Simulation summary

HfSi4C5 [P3m1, no. 156] by r2SCAN+D3(BJ) -> V/N 11 Å³/atom
ZnAsS3 [C2/m], +1.5% biaxial strain in the (001) plane, other dimensions held by PET-MAD-S 1.6+D3(BJ) (machine-learned potential) -> lowest ω_opt(Γ) (< 0 if imaginary) 47.98 cm^-1
InGa2AlAs4 [Pmm2], -1.6% biaxial strain in the (001) plane by r2SCAN+D3(BJ) -> strain energy 4.384 meV/atom, average of the two in-plane principal stresses (tension taken as positive) -1.880 GPa
ScIn2AsS3 [Cm, no. 8] by r²SCAN -> ε_s 10
PdCoAs [F-43m, no. 216], on the lattice of RuPdAs by PBEsol+SOC -> calculated band gap 0.0 eV
Nb2Ta [Cmmm, no. 65] by WC -> DOS within ~0.2 eV of E_F 1.482 states/eV per atom
CuCsSe [Cmcm, no. 63], +2.4% uniaxial strain along [100] by PBE0+SOC -> V/N 38 Å³/atom
InZnTiHf [P4mm, no. 99], +2.4% biaxial strain in the (001) plane, other dimensions held by PET-OMAD-S (machine-learned potential) (remark: without LO-TO splitting) -> highest Γ-point phonon frequency 211 cm^-1